Calculations on gas-phase ligand exchange between IrF6 and SiH2I2 to form IrF5I and SiH2FI with ωB97X-D3(BJ) yield a length of the newly formed Ir–I bond in the first product of 2.56 Å, a first-product Mayer bond order for the newly created Ir–I bond of 0.92, a q_Ir (Hirshfeld, product 1) of 0.63 e, a distance between the newly bonded Si and F atoms in the second product of 1.60 Å, a Mayer bond order of the new Si-F bond in the second product of 1.11 and a q(Si) (Hirshfeld, second product) of 0.39 e. Calculations on the gas-phase protolysis Ir(MeCp)(chd) + HI → Ir(chd)I + MeCpH (MeCpH: 1-methylcyclopentadiene, chd: 1,3-cyclohexadiene) with ωB97X-D3(BJ) yield a length of the newly formed Ir–I bond in the first product of 2.52 Å, a first-product Mayer bond order for the newly created Ir–I bond of 1.01, a q_Ir (Hirshfeld, product 1) of 0.10 e, a distance between the newly bonded H and C atoms in the second product of 1.11 Å and a Mayer bond order of the new H-C bond in the second product of 0.92. With ωB97X-D3(BJ), we obtain for the gas-phase protolysis Ir(acac)(CO)2 + HI → IrI(CO)2 + Hacac (Hacac: acetylacetone (enol), acac: acetylacetonate) a length of the newly formed Ir–I bond in the first product of 2.52 Å, a first-product Mayer bond order for the newly created Ir–I bond of 1.04, a q_Ir (Hirshfeld, product 1) of 0.05 e, a distance between the newly bonded H and O atoms in the second product of 1.01 Å and a Mayer bond order of the new H-O bond in the second product of 0.86.